DFT results

Crystal & Symmetry & Functional & Remark & Mixing enthalpy with respect to P2/m OsTeSe and P2/m RuTeSe [meV per atom] \\
\hline
monoclinic RuOsTe2Se2 & C2, No. 5 & TPSS & doubtful: it includes the strain energy of another functional's geometry & -0.771 \\